We ran HSE06 ΔSCF on r2SCAN geometries on an O atom (neighbours Ga at 1.86 Å (which has 4 O), Ga at 1.90 Å (4 O), Ga at 2.00 Å (5 O)) in amorphous InGaZnO4 (undefected host, quenched structure no. 4) (remark: not checked against measurements; a learned potential made the glass) and found that its O 1s chemical shift in binding energy, referenced to the average of all O sites in the defect-free film is 0.60 eV.